Computed values

| Compound | Symmetry | System | Method | Computed band gap [eV] |
|---|---|---|---|---|
| SrMgZn2F8 | Cmmm | biaxial ε_∥ = +2.4%, (001) plane | HSE06 | 7.19 |
| InAl3Ga2N6 | Cm | biaxial ε_∥ = -3%, (001) plane | HLE17 | 3.10 |